formula; method; remark; Schottky barrier Φn [eV]; Schottky barrier Φp [eV]
tetragonal WO3(001) contacted by C15 NdPt2(100); r2SCAN+rVV10 with HSE06 band edges; "this method failed a lab check: a barrier's change between two metals on one substrate; 4f levels left out"; -0.744; 2.41
orthorhombic Sc2S3(001) contacted by C49 ZrSi2(021), coincidence cell 2; r2SCAN+rVV10 with HSE06 band edges; this method failed a lab check: a barrier's change between two metals on one substrate; 0.218; 1.71
monoclinic Nb2O5(001) contacted by trigonal TiSe2(0001); r2SCAN+rVV10 with HSE06 band edges; this method failed a lab check: a barrier's change between two metals on one substrate; 0.934; 3.17
single-layer WS2/Co(0001) interface; r2SCAN+rVV10 with HSE06 band edges; this method failed a lab check: a barrier's change between two contacts, against spectra; 0.737; 1.33